Calculated properties

Task: estimate the r2SCAN+SOC result for Ba3CaMg2 [P4/mmm].
Answer: volume 46.3 Å³ per atom

Task: estimate the PET-OMat-S (machine-learned potential) result for monoclinic lead tin sulfide Pb3Sn2S5 [C2/m, No. 12].
Answer: volume 26.2 Å³ per atom

Q: What does CHGNet 0.3.0 (machine-learned potential) give for monoclinic strontium calcium chromium oxide SrCaCr2O8 [C2/m, No. 12]?
A: The volume is 15.6 Å³ per atom.

Q: What does r²SCAN give for tetragonal intermetallic Ca3Ag2 [P4/mbm, No. 127]?
A: The volume is 28.8 Å³ per atom.